Computed values

Within r2SCAN+rVV10, one Ne atom in a-Al₃O₃N (static, min.-energy site, 1 cell, d(center–nearest atom) = 2.51 Å in pristine glass, min. contact d(Ne···O) = 2.61 Å) (remark: a learned potential made the glass) is found to have a QTAIM charge of Ne of -0.04 e, a greatest distance moved by any atom of the glass of 0.10 angstrom and a strain energy of the glass network of 0.03 eV. Within r2SCAN+rVV10, one Ne atom in a-InGaZnO₄ (static, min.-energy site, 1 cell, d(center–nearest atom) = 2.09 Å in pristine glass, min. contact d(Ne···O) = 2.42 Å) (remark: a learned potential made the glass) is found to have a QTAIM charge of Ne of -0.05 e, a greatest distance moved by any atom of the glass of 0.34 angstrom and a strain energy of the glass network of 0.20 eV.